Formula  Symmetry  Theory  Remark  Result
Al4PAsSb2  P-4m2  HISS+SOC  -  calculated minimum direct band gap 1.376 eV; direction-averaged hole mass mh (harmonic mean) 0.237 m0
α-YSF  -  GAM  without LO-TO splitting  highest Γ-point phonon frequency 350 cm⁻¹